Relaxed structures from a DFT study of Sc on Si's site at the Si core of the basal 30° Shockley partial in SiC (P63mc)

They can include metastable forms and reference structures, such as a clean host or a free molecule. Learned potentials proposed many of the starting structures, and made any amorphous part.

The defect in the dipole's cell (C448ScSi447, charge -1), relaxed in r2SCAN:
896
Lattice="19.1785 -20.1684 -0.681 18.2296 20.1684 0.7312 0 0 12.3107" pbc="T T T"
Si 11.868 0.266 0.045
C 24.355 -2.808 0.133
Si 20.804 -2.201 0.12
C 15.392 -0.329 0.084
C 17.274 -17.956 0.199
Si 20.837 -17.333 0.2
C 20.888 -5.355 0.231
Si 19.099 -4.729 0.222
C 19.039 -2.834 0.151
Si 15.487 -2.219 0.19
Si 26.13 -2.171 0.156
C 15.555 -15.433 0.291
C 20.889 -15.442 0.252
Si 19.114 -14.809 0.264
C 19.141 -12.913 0.292
C 24.502 -12.927 0.312
Si 15.585 -12.288 0.327
Si 20.925 -12.29 0.291
C 15.592 -10.403 0.325
C 20.93 -10.399 0.299
Si 17.368 -9.772 0.3
Si 22.712 -9.763 0.318
C 17.359 -7.879 0.28
C 22.701 -7.864 0.307
Si 15.581 -7.261 0.296
Si 20.915 -7.245 0.275
C 15.559 -5.375 0.268
C 26.253 -5.332 0.318
Si 13.78 -4.756 0.31
Si 24.452 -4.699 0.252
C 13.738 -2.863 0.274
Si 10.25 -2.318 0.337
C 13.807 -12.901 0.367
C 10.257 -10.391 0.429
C 26.287 -10.403 0.378
Si 12.036 -9.775 0.377
Si 28.071 -9.761 0.45
C 12.032 -7.892 0.356
Si 10.253 -7.286 0.418
Si 26.274 -7.222 0.373
C 10.249 -5.414 0.421
C 28.063 -7.849 0.476
Si 8.48 -4.785 0.496
Si 29.913 -4.701 0.511
C 8.488 -2.907 0.536
C 30.029 -2.876 0.451
C 31.689 -5.368 0.601
Si 8.669 0.248 0.592
C 3.226 -2.845 0.67
Si 5.002 -2.222 0.653
Si 31.754 -2.204 0.687
C 5.077 -0.327 0.751
Si 3.329 0.313 0.781
Si 35.425 0.32 0.847
C 31.886 -0.3 0.852
C 3.428 2.203 0.876
Si 7.051 2.788 0.939
Si 30.145 0.346 0.955
C 8.849 2.115 0.989
C 30.212 2.259 1.028
Si 33.74 2.843 0.971
C 7.091 4.685 0.996
Si 5.304 5.339 0.965
Si 7.112 7.863 1.038
Si 28.482 2.966 1.149
Si 10.698 5.299 1.121
Si 32.019 5.375 1.075
C 10.69 7.213 1.122
C 28.491 4.828 1.167
Si 26.711 5.418 1.243
C 26.708 7.297 1.233
Si 12.472 7.857 1.205
Si 28.488 7.903 1.175
C 12.464 9.756 1.216
Si 24.927 10.397 1.229
C 24.93 12.279 1.224
C 24.994 2.252 1.316
C 12.497 4.685 1.258
C 23.18 4.752 1.322
Si 16.077 5.35 1.326
Si 21.404 5.371 1.341
C 16.053 7.245 1.283
C 21.383 7.264 1.309
Si 17.828 7.876 1.304
Si 23.154 7.895 1.284
C 17.819 9.764 1.293
C 23.15 9.776 1.266
Si 14.251 10.39 1.262
Si 19.598 10.398 1.293
C 14.259 12.285 1.284
C 19.607 12.291 1.301
Si 12.478 12.922 1.25
Si 17.831 12.915 1.31
Si 23.16 12.907 1.271
C 17.86 14.804 1.343
C 23.177 14.791 1.302
Si 16.087 15.439 1.343
Si 21.414 15.43 1.34
Si 25.072 0.349 1.433
C 14.339 2.19 1.421
C 19.704 2.215 1.425
Si 12.524 2.787 1.353
Si 17.917 2.837 1.424
Si 23.223 2.862 1.37
C 17.864 4.726 1.357
C 16.147 17.334 1.408
Si 17.93 17.963 1.424
C 23.333 -0.298 1.518
Si 19.804 0.319 1.529
C 18.01 19.86 1.502
C 18.054 -0.321 1.57
Si 14.451 0.299 1.598
C 19.935 -17.959 1.725
Si 18.168 -17.329 1.746
C 16.387 -2.846 1.729
C 21.705 -2.824 1.684
C 26.914 -2.81 1.714
Si 18.143 -2.21 1.68
Si 23.476 -2.187 1.668
C 12.661 -0.351 1.693
C 18.218 -15.439 1.798
Si 16.447 -14.806 1.829
Si 21.793 -14.815 1.799
C 21.819 -12.917 1.828
Si 18.251 -12.29 1.836
Si 23.606 -12.293 1.848
C 18.259 -10.402 1.838
Si 20.037 -9.768 1.835
C 14.693 -7.881 1.845
C 20.027 -7.872 1.818
Si 18.245 -7.253 1.812
C 18.22 -5.365 1.774
C 23.57 -5.336 1.804
Si 16.438 -4.739 1.789
Si 21.773 -4.718 1.764
Si 12.826 -2.234 1.806
C 16.472 -12.912 1.857
Si 12.924 -12.275 1.917
C 12.927 -10.397 1.908
C 23.607 -10.398 1.864
Si 14.702 -9.772 1.867
Si 25.391 -9.759 1.908
C 25.381 -7.853 1.909
Si 12.912 -7.267 1.882
Si 23.593 -7.23 1.85
C 12.892 -5.38 1.866
Si 11.113 -4.759 1.943
Si 27.116 -4.657 1.864
Si 9.364 -9.776 1.976
C 9.363 -7.899 1.962
Si 7.59 -7.277 2.023
Si 28.959 -7.187 2.035
C 7.599 -5.401 2.046
C 11.066 -2.832 1.95
C 28.964 -5.26 2.05
Si 5.84 -4.751 2.107
Si 7.667 -2.259 2.118
Si 32.588 -4.722 2.165
C 5.879 -2.857 2.166
C 32.648 -2.826 2.24
Sc 28.964 -2.265 2.193
Si 2.353 -2.209 2.22
C 7.829 -0.367 2.196
Si 34.439 -2.203 2.274
C 2.425 -0.313 2.297
Si 0.671 0.319 2.322
Si 6.028 0.288 2.279
C 34.532 -0.305 2.376
Si 32.766 0.323 2.419
Si 27.651 0.559 2.371
C 6.128 2.175 2.446
Si 4.346 2.82 2.432
C 29.307 -0.16 2.523
C 32.849 2.22 2.506
C 4.396 4.713 2.488
Si 9.781 2.729 2.619
Si 31.094 2.864 2.578
C 9.791 4.647 2.625
C 31.129 4.757 2.621
Si 8.001 5.311 2.558
C 8.008 7.223 2.582
C 27.61 2.386 2.713
Si 29.371 5.417 2.698
C 29.377 7.297 2.706
Si 9.792 7.854 2.651
C 9.786 9.757 2.677
Si 11.566 10.402 2.745
Si 25.849 2.921 2.826
C 25.823 4.797 2.8
Si 13.395 5.331 2.798
Si 24.053 5.397 2.845
C 13.375 7.232 2.759
C 18.721 7.255 2.85
C 24.042 7.283 2.821
Si 15.155 7.866 2.81
Si 20.494 7.883 2.846
Si 25.818 7.901 2.778
C 15.146 9.757 2.807
C 20.487 9.769 2.83
C 25.815 9.777 2.76
Si 16.927 10.394 2.83
Si 22.263 10.401 2.81
C 11.564 12.31 2.773
C 16.937 12.29 2.844
C 22.27 12.289 2.812
Si 15.157 12.916 2.833
Si 20.498 12.914 2.841
C 11.607 2.136 2.895
C 22.353 2.23 2.928
Si 15.238 2.825 2.948
C 15.19 4.714 2.866
C 20.526 4.736 2.892
Si 18.745 5.36 2.889
C 15.189 14.806 2.867
C 20.522 14.801 2.873
Si 18.754 15.436 2.892
C 26.041 -0.245 2.983
Si 22.443 0.333 3.041
C 17.036 2.206 2.973
Si 20.576 2.846 2.95
C 18.805 17.329 2.951
C 15.401 -0.334 3.129
C 20.693 -0.311 3.088
Si 17.147 0.311 3.085
C 19.038 -2.834 3.234
Si 20.803 -2.199 3.206
Si 26.172 -2.129 3.224
C 17.275 -17.955 3.277
Si 20.838 -17.333 3.275
C 20.89 -15.442 3.329
Si 19.114 -14.81 3.341
C 15.559 -5.376 3.343
C 20.888 -5.354 3.313
Si 19.098 -4.729 3.302
Si 24.463 -4.689 3.344
C 13.739 -2.867 3.331
C 24.389 -2.788 3.263
Si 15.488 -2.222 3.255
Si 11.791 0.256 3.294
C 15.555 -15.432 3.369
C 13.808 -12.9 3.445
C 19.141 -12.914 3.369
C 24.5 -12.923 3.389
Si 15.585 -12.288 3.404
Si 20.925 -12.29 3.368
C 15.592 -10.403 3.4
C 20.93 -10.399 3.376
Si 17.368 -9.772 3.377
Si 22.712 -9.763 3.396
C 12.033 -7.893 3.433
C 17.359 -7.879 3.356
C 22.7 -7.864 3.386
Si 15.581 -7.261 3.374
Si 20.915 -7.244 3.355
C 26.262 -5.312 3.423
Si 13.781 -4.758 3.382
C 10.256 -10.389 3.507
C 26.287 -10.402 3.457
Si 12.036 -9.775 3.453
Si 28.07 -9.76 3.523
C 28.063 -7.848 3.549
Si 10.253 -7.288 3.486
Si 26.276 -7.212 3.461
C 10.248 -5.417 3.492
Si 8.477 -4.791 3.585
C 8.475 -2.918 3.647
Si 10.229 -2.316 3.597
C 31.695 -5.363 3.681
Si 29.932 -4.68 3.668
C 3.226 -2.845 3.741
Si 5.003 -2.221 3.722
Si 31.796 -2.191 3.825
C 5.087 -0.327 3.794
Si 3.332 0.312 3.838
Si 8.595 0.263 3.841
C 30.098 -2.857 3.898
Si 35.43 0.321 3.926
C 31.885 -0.286 3.962
Si 30.126 0.382 4.037
C 3.431 2.202 3.951
Si 7.037 2.804 4.024
Si 33.742 2.845 4.048
Si 5.3 5.344 4.043
C 8.813 2.139 4.085
C 30.222 2.271 4.14
C 7.083 4.696 4.075
Si 7.111 7.863 4.115
C 10.218 -0.507 4.159
Si 28.48 2.93 4.235
Si 10.7 5.3 4.195
Si 32.02 5.377 4.154
C 10.69 7.213 4.198
C 12.503 4.689 4.329
C 28.487 4.809 4.251
Si 26.713 5.415 4.32
C 26.709 7.296 4.311
Si 12.473 7.857 4.281
Si 28.488 7.905 4.253
C 12.465 9.756 4.292
C 23.15 9.776 4.344
Si 14.251 10.39 4.339
Si 24.927 10.398 4.306
C 24.931 12.281 4.301
Si 12.478 12.924 4.327
Si 23.161 12.908 4.347
C 24.995 2.262 4.391
Si 12.537 2.798 4.424
Si 23.224 2.864 4.446
C 17.863 4.725 4.435
C 23.18 4.754 4.399
Si 16.075 5.349 4.405
Si 21.404 5.372 4.419
C 16.052 7.245 4.361
C 21.384 7.265 4.387
Si 17.828 7.876 4.382
Si 23.154 7.896 4.362
C 17.819 9.764 4.371
Si 19.598 10.398 4.371
C 14.259 12.287 4.362
C 19.607 12.291 4.38
Si 17.831 12.915 4.389
C 17.861 14.804 4.422
C 23.178 14.791 4.375
Si 16.088 15.44 4.422
Si 21.414 15.431 4.415
Si 25.111 0.366 4.492
C 14.356 2.192 4.492
C 19.701 2.216 4.504
Si 17.914 2.835 4.503
C 16.148 17.334 4.488
Si 17.931 17.964 4.501
C 23.354 -0.286 4.584
Si 19.793 0.32 4.61
C 18.013 19.86 4.581
C 12.846 -0.366 4.749
C 18.036 -0.319 4.651
Si 14.535 0.298 4.66
C 19.938 -17.96 4.803
Si 18.17 -17.33 4.824
Si 21.775 -4.716 4.844
C 16.376 -2.842 4.808
C 21.711 -2.82 4.767
C 27.22 -2.731 4.845
Si 18.136 -2.209 4.759
Si 23.48 -2.173 4.758
C 18.218 -15.439 4.876
Si 16.447 -14.806 4.908
Si 21.79 -14.811 4.877
C 16.471 -12.911 4.935
C 21.817 -12.914 4.906
Si 18.251 -12.29 4.913
Si 23.605 -12.294 4.927
C 18.258 -10.402 4.916
C 23.608 -10.398 4.942
Si 14.707 -9.777 4.944
Si 20.037 -9.768 4.912
C 14.704 -7.893 4.922
C 20.025 -7.873 4.896
Si 18.243 -7.253 4.89
Si 23.593 -7.231 4.928
C 12.926 -5.419 4.943
C 18.216 -5.364 4.853
C 23.57 -5.337 4.884
Si 16.432 -4.737 4.867
Si 12.871 -2.261 4.879
Si 12.925 -12.274 4.995
C 12.928 -10.395 4.985
Si 25.392 -9.76 4.986
C 9.365 -7.891 5.041
C 25.382 -7.852 4.99
Si 12.929 -7.287 4.96
Si 11.153 -4.838 5.017
Si 27.193 -4.659 4.956
C 11.166 -3.009 5.019
Si 9.366 -9.772 5.054
Si 7.589 -7.279 5.102
Si 28.963 -7.222 5.111
C 7.592 -5.406 5.126
C 28.972 -5.331 5.134
Si 5.831 -4.757 5.185
Si 32.598 -4.714 5.245
C 5.847 -2.87 5.245
Si 7.604 -2.251 5.2
C 32.7 -2.823 5.344
Si 2.361 -2.209 5.298
Si 29.079 -2.146 5.251
C 7.617 -0.357 5.296
Si 34.466 -2.199 5.367
C 2.445 -0.313 5.374
Si 0.681 0.317 5.4
Si 5.931 0.304 5.37
C 29.183 -0.253 5.546
C 34.546 -0.302 5.457
Si 32.788 0.334 5.489
C 6.103 2.189 5.526
Si 4.335 2.832 5.512
C 32.858 2.227 5.589
C 4.389 4.721 5.566
Si 8.003 5.312 5.635
Si 9.8 2.742 5.686
Si 31.106 2.877 5.659
C 9.797 4.654 5.701
C 31.133 4.764 5.704
C 8.008 7.222 5.66
Si 9.793 7.853 5.728
C 27.594 2.373 5.785
Si 29.374 5.422 5.769
C 13.374 7.23 5.838
C 29.378 7.299 5.781
C 9.786 9.757 5.753
C 25.816 9.779 5.837
Si 11.57 10.397 5.822
C 10.245 -0.515 5.899
Si 25.84 2.925 5.9
C 15.188 4.713 5.947
C 25.822 4.797 5.879
Si 13.393 5.328 5.879
Si 24.052 5.398 5.922
C 18.721 7.255 5.927
C 24.042 7.284 5.899
Si 15.154 7.866 5.888
Si 20.494 7.883 5.924
Si 25.818 7.903 5.855
C 15.145 9.758 5.885
C 20.488 9.77 5.908
Si 16.927 10.394 5.908
Si 22.264 10.402 5.888
C 11.57 12.3 5.85
C 16.937 12.289 5.923
C 22.271 12.291 5.89
Si 15.157 12.916 5.911
Si 20.499 12.915 5.919
C 15.192 14.805 5.947
C 25.952 -0.285 6.037
C 11.638 2.155 5.954
C 22.356 2.231 6.006
Si 15.234 2.824 6.029
Si 20.577 2.847 6.027
C 20.527 4.736 5.97
Si 18.746 5.361 5.966
C 20.524 14.802 5.951
Si 18.756 15.437 5.97
C 18.809 17.331 6.03
Si 22.453 0.336 6.109
Si 27.6 0.55 6.147
C 17.032 2.207 6.055
C 15.391 -0.329 6.239
C 20.7 -0.31 6.161
Si 11.868 0.266 6.2
Si 17.142 0.312 6.183
C 19.039 -2.834 6.31
C 24.43 -2.8 6.321
Si 15.486 -2.219 6.345
Si 20.804 -2.199 6.283
Si 26.219 -2.14 6.314
C 17.278 -17.954 6.357
Si 20.837 -17.332 6.355
C 15.556 -15.431 6.449
C 20.889 -15.442 6.407
Si 19.114 -14.809 6.419
C 19.141 -12.913 6.447
Si 20.925 -12.29 6.446
C 17.359 -7.88 6.435
Si 20.914 -7.245 6.432
C 15.558 -5.376 6.423
C 20.887 -5.355 6.389
Si 19.098 -4.729 6.379
Si 24.47 -4.696 6.417
C 13.737 -2.863 6.429
C 13.808 -12.899 6.525
C 24.501 -12.928 6.467
Si 15.586 -12.287 6.484
C 15.592 -10.403 6.481
C 20.93 -10.399 6.454
C 26.287 -10.406 6.534
Si 12.036 -9.775 6.532
Si 17.368 -9.772 6.456
Si 22.712 -9.763 6.473
C 12.032 -7.892 6.511
C 22.7 -7.864 6.464
Si 15.58 -7.261 6.451
Si 26.282 -7.209 6.536
C 26.278 -5.298 6.495
Si 13.779 -4.756 6.465
Si 10.25 -2.318 6.492
C 10.257 -10.391 6.584
Si 28.069 -9.767 6.603
C 28.063 -7.859 6.629
Si 10.253 -7.286 6.573
C 10.249 -5.414 6.577
Si 8.48 -4.785 6.652
Si 29.896 -4.689 6.701
C 8.487 -2.907 6.691
Si 8.668 0.248 6.748
C 31.678 -5.345 6.755
C 3.227 -2.845 6.825
C 29.951 -2.796 6.802
Si 5.002 -2.222 6.808
Si 31.771 -2.191 6.863
C 5.078 -0.327 6.906
Si 3.329 0.313 6.936
C 31.892 -0.293 7.011
Si 35.431 0.323 7.006
C 3.429 2.203 7.031
Si 30.152 0.347 7.087
C 8.849 2.115 7.144
Si 7.051 2.788 7.094
Si 33.745 2.846 7.129
Si 5.304 5.338 7.12
C 30.209 2.249 7.196
C 7.091 4.685 7.151
Si 32.021 5.379 7.235
Si 7.112 7.861 7.193
Si 28.483 2.969 7.305
C 28.492 4.828 7.324
Si 10.698 5.299 7.276
C 10.69 7.213 7.277
Si 28.488 7.903 7.331
C 12.497 4.685 7.413
Si 26.711 5.417 7.398
C 16.052 7.246 7.439
C 26.709 7.297 7.389
Si 12.472 7.856 7.36
Si 23.155 7.895 7.44
C 12.465 9.754 7.37
C 17.819 9.765 7.449
C 23.15 9.775 7.422
Si 14.249 10.393 7.417
Si 19.598 10.398 7.449
Si 24.927 10.397 7.384
C 14.255 12.292 7.439
C 24.93 12.279 7.38
Si 12.472 12.93 7.403
Si 23.161 12.907 7.427
C 24.997 2.25 7.47
Si 12.524 2.787 7.508
Si 23.224 2.862 7.525
C 17.864 4.726 7.512
C 23.182 4.752 7.477
Si 16.077 5.351 7.482
Si 21.405 5.371 7.497
C 21.384 7.264 7.465
Si 17.828 7.876 7.46
C 19.607 12.291 7.457
Si 17.831 12.915 7.466
C 17.862 14.803 7.5
C 23.178 14.791 7.458
Si 16.09 15.44 7.501
Si 21.414 15.431 7.495
Si 25.075 0.346 7.585
C 14.339 2.19 7.576
C 19.702 2.217 7.58
Si 17.916 2.837 7.58
C 16.16 17.334 7.575
Si 17.938 17.964 7.585
C 18.052 -0.321 7.725
C 23.338 -0.298 7.672
Si 19.801 0.321 7.684
C 18.014 19.86 7.66
C 21.721 -2.823 7.838
Si 18.139 -2.21 7.835
Si 23.499 -2.184 7.827
C 12.661 -0.351 7.848
Si 14.45 0.299 7.753
C 19.937 -17.958 7.881
Si 18.171 -17.328 7.903
C 18.218 -5.366 7.929
Si 16.436 -4.739 7.944
Si 21.776 -4.719 7.919
C 16.384 -2.846 7.883
C 27.203 -2.721 7.947
C 18.219 -15.438 7.954
Si 16.449 -14.805 7.986
Si 21.793 -14.815 7.954
C 16.472 -12.911 8.013
C 21.819 -12.917 7.983
Si 18.252 -12.29 7.991
Si 23.606 -12.294 8.003
C 18.258 -10.402 7.993
C 23.608 -10.399 8.018
Si 14.702 -9.772 8.022
Si 20.037 -9.769 7.99
C 14.693 -7.881 8
C 20.025 -7.874 7.972
Si 12.912 -7.267 8.038
Si 18.244 -7.253 7.967
Si 23.593 -7.231 8.005
C 12.892 -5.38 8.021
C 23.574 -5.337 7.958
Si 27.189 -4.654 8.042
Si 12.826 -2.234 7.961
Si 12.924 -12.275 8.073
C 12.927 -10.396 8.063
Si 9.364 -9.776 8.132
Si 25.392 -9.76 8.062
C 9.363 -7.899 8.118
C 25.382 -7.851 8.063
Si 11.113 -4.759 8.099
C 11.066 -2.832 8.106
Si 7.59 -7.277 8.178
Si 28.962 -7.222 8.185
C 7.6 -5.401 8.201
C 28.973 -5.321 8.202
Si 5.841 -4.751 8.262
Si 32.585 -4.718 8.322
C 5.88 -2.857 8.321
Si 7.667 -2.259 8.273
Si 29.054 -2.155 8.308
C 32.647 -2.823 8.4
Si 2.357 -2.209 8.377
Si 34.444 -2.201 8.435
C 7.829 -0.367 8.351
Si 6.028 0.288 8.434
C 2.428 -0.313 8.454
C 34.53 -0.304 8.533
Si 0.674 0.319 8.479
Si 27.634 0.547 8.509
C 29.274 -0.287 8.629
Si 32.767 0.327 8.575
C 6.128 2.175 8.601
Si 4.346 2.82 8.587
C 4.396 4.713 8.643
C 32.851 2.221 8.664
Si 31.095 2.86 8.736
Si 8.001 5.31 8.714
C 8.008 7.22 8.737
Si 9.781 2.729 8.774
C 9.792 4.646 8.78
C 31.129 4.752 8.779
Si 9.793 7.851 8.806
C 9.787 9.754 8.831
C 27.619 2.368 8.867
Si 29.372 5.415 8.856
C 13.375 7.232 8.915
C 29.378 7.295 8.862
Si 25.819 7.901 8.934
C 25.816 9.776 8.915
Si 11.569 10.396 8.9
C 11.569 12.302 8.927
Si 25.851 2.913 8.981
C 15.19 4.714 9.022
C 20.526 4.736 9.048
C 25.827 4.789 8.955
Si 13.395 5.331 8.954
Si 18.745 5.36 9.044
Si 24.055 5.394 9
C 18.721 7.255 9.005
C 24.043 7.281 8.977
Si 15.154 7.868 8.965
Si 20.494 7.883 9.001
C 15.145 9.759 8.962
C 20.487 9.769 8.986
Si 16.926 10.395 8.985
Si 22.263 10.401 8.966
C 16.935 12.291 9
C 22.271 12.289 8.968
Si 15.154 12.918 8.988
Si 20.498 12.914 8.996
C 15.184 14.809 9.023
C 20.524 14.8 9.029
Si 18.756 15.436 9.048
C 26.047 -0.251 9.139
C 11.607 2.136 9.05
C 17.035 2.206 9.128
C 22.353 2.229 9.082
Si 15.238 2.825 9.104
Si 20.576 2.847 9.105
C 18.812 17.329 9.11
C 20.691 -0.311 9.239
Si 17.146 0.311 9.24
Si 22.442 0.333 9.193
C 15.4 -0.334 9.284
C 17.276 -17.955 9.432
Si 20.839 -17.333 9.431
C 19.036 -2.834 9.384
C 24.433 -2.79 9.397
Si 15.486 -2.222 9.41
Si 20.8 -2.2 9.353
Si 26.23 -2.126 9.416
Si 11.791 0.256 9.449
C 15.556 -15.432 9.524
C 20.89 -15.442 9.484
Si 19.115 -14.809 9.497
C 19.141 -12.914 9.525
C 24.499 -12.925 9.545
Si 20.925 -12.291 9.523
C 20.929 -10.4 9.531
Si 17.368 -9.772 9.533
Si 22.711 -9.766 9.55
C 17.359 -7.88 9.512
C 22.698 -7.867 9.538
Si 15.581 -7.261 9.529
Si 20.913 -7.246 9.508
C 15.559 -5.376 9.498
C 20.885 -5.357 9.463
Si 13.78 -4.758 9.538
Si 19.097 -4.729 9.455
Si 24.471 -4.693 9.493
C 13.738 -2.867 9.486
C 13.808 -12.9 9.6
Si 15.586 -12.288 9.559
C 15.592 -10.403 9.555
C 26.286 -10.408 9.61
Si 12.036 -9.775 9.608
C 12.032 -7.892 9.589
Si 10.253 -7.288 9.641
Si 26.28 -7.214 9.611
C 10.248 -5.416 9.647
C 26.273 -5.306 9.568
C 10.256 -10.39 9.662
Si 28.069 -9.768 9.679
C 28.062 -7.862 9.702
Si 8.477 -4.791 9.741
C 31.674 -5.348 9.835
Si 29.889 -4.696 9.778
C 8.475 -2.917 9.802
C 29.931 -2.802 9.833
Si 10.229 -2.316 9.753
C 3.229 -2.845 9.898
Si 5.004 -2.222 9.878
Si 31.751 -2.192 9.945
C 5.088 -0.326 9.95
Si 3.334 0.312 9.994
Si 8.595 0.263 9.997
C 31.863 -0.295 10.104
Si 35.429 0.321 10.082
C 3.432 2.202 10.107
Si 30.1 0.345 10.187
C 8.813 2.139 10.241
Si 7.037 2.804 10.179
Si 33.743 2.845 10.205
C 7.083 4.695 10.23
Si 5.3 5.343 10.198
C 10.218 -0.507 10.315
C 30.207 2.239 10.278
Si 32.021 5.377 10.308
Si 7.111 7.86 10.27
Si 28.474 2.919 10.395
C 28.487 4.8 10.406
Si 10.7 5.299 10.351
C 10.69 7.213 10.354
Si 12.473 7.855 10.437
Si 28.488 7.904 10.408
C 12.465 9.754 10.448
C 24.995 2.259 10.545
C 12.503 4.689 10.484
Si 26.713 5.411 10.477
C 16.052 7.245 10.516
C 21.384 7.264 10.542
C 26.71 7.293 10.466
Si 17.828 7.876 10.537
Si 23.155 7.894 10.517
C 17.819 9.764 10.526
C 23.151 9.775 10.499
Si 14.249 10.392 10.495
Si 19.598 10.398 10.526
Si 24.927 10.398 10.461
C 14.254 12.292 10.517
C 19.607 12.291 10.534
C 24.931 12.281 10.456
Si 12.471 12.928 10.483
Si 17.83 12.915 10.544
Si 23.161 12.908 10.502
C 23.178 14.791 10.531
Si 25.108 0.363 10.65
C 14.356 2.192 10.648
Si 12.537 2.797 10.579
Si 23.224 2.862 10.6
C 17.863 4.725 10.591
C 23.181 4.752 10.554
Si 16.075 5.349 10.56
Si 21.405 5.371 10.574
C 17.86 14.804 10.576
Si 16.088 15.439 10.577
Si 21.415 15.431 10.571
C 16.153 17.333 10.64
C 23.35 -0.291 10.73
C 19.701 2.215 10.659
Si 17.914 2.835 10.658
Si 17.934 17.964 10.656
C 18.012 19.86 10.737
C 18.036 -0.32 10.805
Si 14.535 0.298 10.815
Si 19.793 0.319 10.763
C 21.702 -2.823 10.903
Si 18.136 -2.209 10.912
Si 23.47 -2.18 10.888
C 12.846 -0.366 10.905
C 19.938 -17.96 10.958
Si 18.17 -17.33 10.979
C 18.219 -15.439 11.031
Si 21.79 -14.812 11.033
Si 18.243 -7.253 11.044
C 18.216 -5.364 11.007
C 23.566 -5.344 11.026
Si 16.432 -4.738 11.022
Si 21.772 -4.718 10.991
C 16.376 -2.842 10.962
C 27.175 -2.741 11.027
Si 12.871 -2.261 11.035
Si 16.447 -14.806 11.063
C 16.471 -12.911 11.091
C 21.817 -12.915 11.061
Si 12.925 -12.275 11.149
Si 18.251 -12.29 11.069
Si 23.605 -12.295 11.082
C 12.928 -10.396 11.14
C 18.258 -10.402 11.071
C 23.606 -10.4 11.097
Si 14.706 -9.777 11.1
Si 20.037 -9.769 11.067
Si 25.39 -9.764 11.137
C 14.704 -7.893 11.078
C 20.025 -7.873 11.05
C 25.379 -7.86 11.136
Si 12.929 -7.287 11.116
Si 23.591 -7.235 11.078
C 12.926 -5.419 11.098
Si 27.179 -4.665 11.119
Si 9.366 -9.772 11.21
C 9.365 -7.891 11.196
Si 11.153 -4.838 11.173
C 11.166 -3.009 11.175
Si 7.589 -7.279 11.257
Si 28.96 -7.226 11.26
C 7.592 -5.406 11.282
C 28.963 -5.338 11.27
Si 5.831 -4.757 11.341
Si 32.589 -4.72 11.399
C 5.848 -2.87 11.401
Si 7.604 -2.251 11.356
Si 29.029 -2.168 11.374
C 32.672 -2.827 11.461
Si 2.361 -2.209 11.453
Si 34.45 -2.201 11.503
C 7.617 -0.357 11.452
C 2.445 -0.313 11.529
Si 5.931 0.304 11.526
C 34.536 -0.305 11.605
Si 0.68 0.317 11.555
Si 32.775 0.326 11.643
C 29.163 -0.274 11.7
C 6.104 2.189 11.682
C 32.853 2.222 11.738
Si 4.335 2.832 11.668
C 4.39 4.721 11.722
Si 9.8 2.742 11.842
Si 31.099 2.867 11.806
Si 8.003 5.312 11.791
C 8.008 7.222 11.815
C 27.589 2.361 11.942
C 9.797 4.653 11.857
C 31.131 4.758 11.85
Si 29.373 5.419 11.924
C 29.378 7.297 11.935
Si 9.792 7.852 11.884
C 9.786 9.756 11.91
C 25.822 4.795 12.034
Si 13.393 5.328 12.035
C 13.373 7.23 11.994
Si 15.154 7.866 12.043
Si 25.818 7.902 12.01
C 15.145 9.757 12.039
C 25.816 9.778 11.992
Si 11.569 10.396 11.977
Si 22.264 10.402 12.043
C 11.569 12.299 12.005
C 22.271 12.291 12.045
C 10.245 -0.515 12.055
C 11.638 2.155 12.11
Si 25.838 2.921 12.057
C 15.188 4.713 12.102
C 20.527 4.735 12.125
Si 18.746 5.36 12.121
Si 24.052 5.397 12.078
C 18.721 7.254 12.082
C 24.042 7.283 12.054
Si 20.494 7.883 12.079
C 20.487 9.77 12.063
Si 16.926 10.394 12.063
C 16.936 12.289 12.077
Si 15.155 12.916 12.067
Si 20.499 12.915 12.074
C 15.187 14.805 12.099
C 20.524 14.802 12.106
Si 18.755 15.437 12.125
C 25.933 -0.294 12.195
C 17.033 2.206 12.21
C 22.356 2.229 12.16
Si 15.235 2.824 12.184
Si 20.578 2.845 12.182
C 18.809 17.331 12.185
C 20.699 -0.312 12.314
Si 17.143 0.311 12.338
Si 22.453 0.332 12.262
Si 27.586 0.533 12.315
